{"compound": "a-In–Ga–Zn–O with cation ratio In:Ga:Zn = 4:2:3", "system": "O atom (bonded to 2 In and 2 Zn; 2.72 Å from the defect) at interstitial H (charge +1; as a hydroxyl; nearest metals Zn at 2.3 Å, Zn at 2.4 Å, Zn at 2.4 Å, In at 2.5 Å and Ga at 3.0 Å)", "method": "r2SCAN", "remark": "such values missed their lab check; a learned potential made the glass; the sign means little, as η is near 1", "¹⁷O quadrupole coupling constant (C_Q) [MHz]": 1.66, "asymmetry ηQ of the quadrupole coupling tensor": 0.95}
{"compound": "amorphous gallium-zinc oxide (1:5 Ga:Zn)", "system": "O atom (bonded to 1 Ga and 3 Zn; 3.76 Å from the defect) at interstitial H (charge -1; as a hydroxyl; nearest metals Zn at 2.5 Å, Zn at 2.5 Å, Zn at 2.6 Å, Zn at 2.6 Å and Zn at 3.1 Å)", "method": "LAK on r²SCAN geometries", "remark": "such values missed their lab check; a learned potential made the glass; metals trap two of the electrons, and in HSE06 such forms are almost never as stable as charge +1; includes a lasting rearrangement of the glass", "¹⁷O quadrupole coupling constant (C_Q) [MHz]": 1.61}
{"compound": "amorphous form of InGaZnO₄", "system": "O atom (bonded to 1 In, 1 Ga and 1 Zn; to 2 In, 1 Ga and 1 Zn without the defect; 2.57 Å from the defect) at an O vacancy holding one H (charge -1; as H on metal; the missing O was bonded to 3 In and 1 Ga; nearest metals Ga at 2.0 Å, Ga at 2.2 Å, In at 2.3 Å, In at 2.3 Å and In at 2.9 Å)", "method": "r2SCAN", "remark": "such values missed their lab check; a learned potential made the glass; metals trap two of the electrons, and in HSE06 such forms are almost never as stable as charge +1; includes a lasting rearrangement of the glass", "¹⁷O quadrupole coupling constant (C_Q) [MHz]": 5.09, "asymmetry ηQ of the quadrupole coupling tensor": 0.41}
{"compound": "amorphous indium-gallium oxide (1:2 In:Ga)", "system": "O atom (bonded to 2 In and 1 Ga at 1.83 to 2.09 Å), defect-free, melt-quenched sample 2", "method": "r²SCAN with semicore states", "remark": "such values missed their lab check; a learned potential made the glass", "¹⁷O quadrupole coupling constant (C_Q) [MHz]": 4.35}
{"compound": "amorphous indium-zinc oxide (2:1 In:Zn)", "system": "O atom (bonded to 3 In and 1 Zn at 2.06 to 2.17 Å), defect-free, melt-quenched sample 1", "method": "LAK on r²SCAN geometries", "remark": "such values missed their lab check; a learned potential made the glass", "¹⁷O quadrupole coupling constant (C_Q) [MHz]": 0.82}
{"compound": "amorphous form of In₂O₃", "system": "O atom (bonded to 4 In at 2.15 to 2.34 Å), defect-free, melt-quenched sample 3", "method": "r²SCAN with semicore states", "remark": "such values missed their lab check; a learned potential made the glass", "¹⁷O quadrupole coupling constant (C_Q) [MHz]": 1.74}
{"compound": "amorphous gallium-zinc oxide (5:1 Ga:Zn)", "system": "O atom (bonded to 3 Ga; to 4 Ga without the defect; 2.88 Å from the defect) at an O vacancy holding one H (charge -1; as H on metal; the missing O was bonded to 2 Ga and 2 Zn; nearest metals Ga at 1.4 Å, Ga at 1.7 Å, Ga at 2.1 Å, Ga at 3.0 Å and Ga at 3.6 Å)", "method": "HSE06 on r²SCAN geometries", "remark": "such values missed their lab check; a learned potential made the glass; metals trap two of the electrons, and in HSE06 such forms are almost never as stable as charge +1", "¹⁷O quadrupole coupling constant (C_Q) [MHz]": 4.79}
{"compound": "amorphous indium-gallium oxide (3:1 In:Ga)", "system": "O atom (neighbours Ga at 1.88 Å (which has 4 O), Ga at 1.94 Å (5 O), In at 2.12 Å (5 O); 2.93 Å from the defect) at an O vacancy (charge 0; the missing O was bonded to 3 In and 1 Ga; nearest metals Ga at 1.6 Å, In at 1.9 Å, In at 2.4 Å, In at 2.5 Å and In at 3.7 Å)", "method": "LAK on r²SCAN geometries", "remark": "such values missed their lab check; a learned potential made the glass", "¹⁷O quadrupole coupling constant (C_Q) [MHz]": 6.16, "asymmetry ηQ of the quadrupole coupling tensor": 0.40}